At the DFT-PBE level, PbSiC₂ (space group P3m1) (remark: doubtful) shows a mean electronic relative permittivity of 11.05.

According to DFT-PBEsol, Zr₂N₂O (space group I4/mmm) has a mean electronic relative permittivity of 5.934 and a long-wavelength refractive index (mean over directions) of 2.436.

According to PBE+D3(BJ), ordered Mg₀.₅Zn₀.₅Te (space group P3m1) (remark: doubtful) has a mean electronic relative permittivity of 7.155 and a long-wavelength refractive index (mean over directions) of 2.675.

At the DFT-PBEsol level, AlYSe₃ (space group R3̄c) (remark: doubtful) shows a mean electronic relative permittivity of 10.63 and a long-wavelength refractive index (mean over directions) of 3.261.